Computed values

Compound	Space group	Method	Result
Y4Ga2S	#12	r2SCAN	elastic tensor component C11 82.5 GPa; elastic tensor component C12 53.9 GPa; elastic tensor component C13 47.5 GPa; elastic tensor component C22 115 GPa; elastic tensor component C23 46.3 GPa; elastic tensor component C33 134 GPa
SrCa2SnS4	P2/m	r2SCAN+rVV10	elastic tensor component C44 47.8 GPa; elastic tensor component C55 47.9 GPa; elastic tensor component C66 35.6 GPa; elastic tensor component C15 -15.1 GPa; elastic tensor component C25 14.1 GPa; elastic tensor component C35 0.8 GPa
Ni2AuZn3	#123	r2SCAN	elastic tensor component C11 217 GPa; elastic tensor component C12 109 GPa; elastic tensor component C13 143 GPa; elastic tensor component C33 161 GPa; elastic tensor component C44 58.2 GPa; elastic tensor component C66 56.3 GPa
C8H7KO2Se	#14	r2SCAN+rVV10	elastic tensor component C11 35.8 GPa; elastic tensor component C12 8.4 GPa; elastic tensor component C13 8.7 GPa; elastic tensor component C22 20.6 GPa; elastic tensor component C23 9.2 GPa; elastic tensor component C33 20.4 GPa